Calculated properties

Calculations on the aqueous [Ag(SO4)(H2O)3]⁻ ion (distorted tetrahedral, singlet, ligand bound by 1 sulfuryl O; ligand, in any protonation state: sulfate) with ωB97M-V/SMD//B3LYP-D4 with no outer waters (remark: a structure keeps a stray imaginary mode) yield a Wiberg bond order from Ag to the ligand's sulfuryl O of 0.13, a minimum Ag–water Wiberg bond order of 0.08 and a largest Ag–water Wiberg bond order of 0.13.